Computed values

crystal & case & method & remark & result \\
\hline
α-cristobalite SiO$_{2}$(101) surface with 4.9 single silanol groups per nm² & surface O atom (bonded to H and Si, and to Hf of the adsorbate; donating an H bond to O; 0.1 Å above the adsorbate-free surface's top heavy atom) beside the adsorbed product of the step O-Hf(NEtMe)3* + glycol → O-Hf(NEtMe)2(OCH2CH2OH)* + HNEtMe (earlier: Hf(NEtMe)4 binds at O-H and loses NEtMe as HNEtMe), coverage 0.61 per nm² & HSE06 ΔSCF on r2SCAN+rVV10 geometries & its lab check passed, but had no case like this; the product may have lower forms & O 1s binding energy (referenced to the vacuum level of the adsorbate-free surface, calibrated to one measured line) 538.68 eV; XPS chemical shift of O 1s from the substrate component 0.73 eV \\
hydroxylated monoclinic HfO$_{2}$($\bar{1}$11) surface (2.3 terminal OH/nm², 2.3 bridging OH/nm²) & surface O atom (bonded to 2 H and Hf; donating an H bond to O; 0.1 Å above the adsorbate-free surface's top heavy atom) beside intact adsorbed HfBr4, coverage 0.76 per nm² & r2SCAN ΔSCF on r2SCAN+rVV10 geometries & its lab check passed, but had no case like this; at best metastable, as a reacted form is lower; a bond of the surface opens & O 1s binding energy (referenced to the vacuum level of the adsorbate-free surface, calibrated to one measured line) 538.84 eV; XPS chemical shift of O 1s from the substrate component 3.64 eV; initial-state contribution to the substrate-referenced oxygen 1s binding-energy shift 1.78 eV; ΔBE_final(O 1s) vs. substrate peak 1.86 eV \\